Within LDA (VWN), Fe₃PtNi₄ (I4/mmm, tetragonal) is found to have a density of states within about 0.4 eV of the Fermi level of 0.932 states/eV per atom, a spin polarisation near the Fermi level of -54.61 % and a largest spin moment on one atom of 2.786 μB.
Within r²SCAN, Zr₆AuSn (Pm-3, cubic) is found to have a density of states within about 0.4 eV of the Fermi level of 0.798 states/eV per atom.
Within HSE, O replacing B in AlB₂ (P6/mmm, hexagonal) (3.12% O doping) is found to have a density of states within about 0.4 eV of the Fermi level of 0.107 states/eV per atom.
Neutral B in an interstitial position in BaCa₃Pd (Pm-3m, cubic) (calculated in a cell of 40 atoms) was studied in r²SCAN, where its density of states within about 0.4 eV of the Fermi level equals 0.841 states/eV per atom.
Within r²SCAN, Na replacing Ta in A15 Ta₃Au (sublattice concentration 1/24) is found to have a density of states within about 0.4 eV of the Fermi level of 0.930 states/eV per atom.
Within GGA-PBEsol, MgZr₃Ir₂NiAlGa (Pm, monoclinic) is found to have a density of states within about 0.4 eV of the Fermi level of 0.587 states/eV per atom and an energy of mixing from MgZr3Ir2NiAl2 and MgZr3Ir2NiGa2 in the Amm2 structure of -0.619 meV/atom.
Within GGA-PBEsol, a neutral Se vacancy defect (site 1 of 2) in a sheet of Zr₃Se₄Te₂ (calculated in a cell of 27 atoms) is found to have a density of states within about 0.4 eV of the Fermi level of 0.424 states/eV per atom.
Within LDA, Zr₂NbAu (P4/mmm, tetragonal) is found to have a density of states within about 0.4 eV of the Fermi level of 1.044 states/eV per atom.
Within HSE, a neutral C vacancy defect (next to 1 V and 5 Zr) in Zr₃V₂C₅ (C2/m, monoclinic) (calculated in a cell of 30 atoms) is found to have a density of states within about 0.4 eV of the Fermi level of 0.273 states/eV per atom.
Sr replacing In (3-fold site) in In₃Se₄ (R-3m, rhombohedral) (sublattice concentration 1/12) was studied in optB88-vdW (remark: doubtful), where its density of states within about 0.4 eV of the Fermi level equals 0.209 states/eV per atom.
Within GGA-PBEsol, a neutral H interstitial in Hf6CN2 (P-31m) (27-atom cell) is found to have a density of states within about 0.4 eV of the Fermi level of 0.652 states/eV per atom.
Sn substituting for Si (3-fold site) in Yb3Si5 (P31m) (1 in 15) was studied in revTPSS, where its density of states within about 0.4 eV of the Fermi level equals 0.391 states/eV per atom.
Within vdW-DF-C09, WMo₈ (I4/mmm, tetragonal) is found to have a density of states within about 0.4 eV of the Fermi level of 0.642 states/eV per atom.
Sc₂Zr₂Ti₃MnP₄ (Cmm2, orthorhombic) was studied in r²SCAN+rVV10, where its density of states within about 0.4 eV of the Fermi level equals 0.577 states/eV per atom, its spin polarisation near the Fermi level equals 0.72 % and its largest spin moment on one atom equals 3.167 μB.
Zr₅Cu₃ (P4/mmm, tetragonal) was studied in LDA, where its density of states within about 0.4 eV of the Fermi level equals 0.861 states/eV per atom.
Within LDA, a neutral In vacancy defect in Ti₄InSbN₂ (P-6m2, hexagonal) (calculated in a cell of 32 atoms) is found to have a density of states within about 0.4 eV of the Fermi level of 0.628 states/eV per atom.